Simulation summary

With PBEsol, we obtain for the band of the O-H stretch of OH bonded to Si (one mode per cell) at the reacting site after the step O-H* + O-Ru(EtCp)* → (O)2Ru* + EtCpH (earlier: Ru(EtCp)(dmpd) binds at O-H and loses dmpd as Hdmpd; dmpd = 2,4-dimethylpentadienyl) on OH-terminated amorphous SiO2 (4.1 OH nm⁻²) (1.5 nm² surface cell) (remark: such values missed their lab check in r2SCAN+rVV10; one small patch, and a learned potential made the glass; the product may have lower forms) a harmonic vibrational wavenumber ν̃ of 3714 cm^-1.
With PBEsol, we obtain for the band of the bend of SiH bonded to Ge and two Si (2 modes per cell) at the reacting site after the step SiH2* → SiH* + H* (bridging neighbouring atoms of two dimers in one row (Ge and Ge)) on otherwise adsorbate-free Si(001)(2×1) (2.4 nm² surface cell) (remark: the product may have lower forms) an intensity-weighted centroid of the harmonic frequencies of 585 cm^-1.
Calculations on the band of the symmetric Mo-C stretch of CH2 bonded to two Mo and O (mixed with the skeletal bend at O bonded to C and two Mo; skeletal bend at Mo bonded to C and 10 Mo; one mode per cell) at the reacting site after the step OMe* → H2C=O* + H* (earlier: OMe is adsorbed alone) on bare (110)-oriented Mo (1.1 nm² surface cell) with rev-vdW-DF2 (remark: such values missed their lab check in r2SCAN+rVV10; the product may have lower forms) yield a harmonic vibrational wavenumber ν̃ of 425 cm^-1.
Calculations on the band of the symmetric Ru-C stretch of CH3 bonded to three Ru (one mode per cell) at the reacting site before the step Me* + H* → CH4 (earlier: CH4 dissociates at a bond to H) on bare (0001)-oriented Ru (1.0 nm² surface cell) with PBEsol (remark: such values missed their lab check in r2SCAN+rVV10) yield a harmonic vibrational wavenumber ν̃ of 417 cm^-1.